Calculated properties

Calculations on the H_i^{0} defect in indium gallium nitride In2GaN3 (space group P3m1, No. 156) (pure-element reservoirs, 36-atom supercell) with PBEsol+D3(BJ) (remark: doubtful: it includes the strain energy of another functional's geometry) yield a ΔE_f of 0.75 eV.
With DFT-PBE, we obtain for the F_i^{0} defect in 4H-ZnS ((0001) biaxial strain ε = +2.4%, 32-atom cell, S-rich limit) a ΔE_f of -0.60 eV.
Calculations on a neutral S vacancy (next to 2 Sn and 1 Zr) in a sheet of ZrSn2S6 (27-atom cell, from the pure elements) with DFT-PBEsol yield a ΔE_f of 1.57 eV.
With rev-vdW-DF2, we obtain for the C_i^{0} defect in Sn4C3Ge (space group R3m, No. 160) (pure-element reservoirs, 32-atom supercell) (remark: doubtful: it includes the strain energy of another functional's geometry) a ΔE_f of 1.30 eV.
With SevenNet-0+D3(BJ) (machine-learned potential), we obtain for the O_i^{0} defect in SiC (space group P3m1, No. 156) (pure-element reservoirs, 40-atom supercell) a ΔE_f of 0.50 eV.
With MACE-MPA-0+D3(BJ) (machine-learned potential), we obtain for the Li_i^{0} defect in Cd6S5Te (space group P3m1, No. 156) (pure-element reservoirs, 36-atom supercell) a ΔE_f of -0.91 eV.
With DFT-r2SCAN, we obtain for a neutral Ge vacancy (site 2 of 4) in Ge2Si (space group P-1) (24-atom cell, Ge-rich) a ΔE_f of 2.85 eV.
Calculations on the V_Zn^{0} defect (site 3 of 3) in ordered Hg0.25Zn0.75S (space group Pm, No. 6) ((010) biaxial strain ε = +2% ({11-20} in hexagonal indices), 32-atom cell, elemental reference states) with r2SCAN+D4 yield a ΔE_f of 4.31 eV.